DFT results

cubic MgO6Pb2Te was studied in DFT-PBE, where its calculated band gap equals 2.25 eV.
LaNaPt10 (P6/mmm) was studied in SCAN (remark: doubtful: it includes the strain energy of another functional's geometry), where its energy of formation equals -0.59 eV/atom.